r2SCAN meta-GGA predicts that Ni on Si's site at the 90° Shockley partial in Si (space group Fd-3m) (Burgers vector 1/6⟨112⟩, line along ⟨110⟩, glide plane (111), core structure: glide set, with the double-period reconstruction, one defect per 15.4 Å of line) has a distance from Ni to its nearest atom (at the core, charge 0) of 2.22 Å, a Löwdin charge of Ni (at the core, charge 0) of 0.53 e, a distance of its best site from the core's centre (charge 0) of 0.9 Å and an excess Voronoi volume of its best site in the clean core (charge 0) of 0.8 %.